Computed values

Q: What does HISS give for Ti5Al2 [C2/m] (remark: without LO-TO splitting)?
A: The highest phonon wavenumber at q = 0 (without LO–TO splitting) is 338 cm⁻¹.

Task: estimate the PET-OMat-S (machine-learned potential) result for hexagonal ordered EuAg$_{3}$Al$_{0.5}$Ga$_{1.5}$ [P$\bar{6}$m2, #187] (remark: without LO-TO splitting).
Answer: highest phonon wavenumber at q = 0 (without LO–TO splitting) 272 cm⁻¹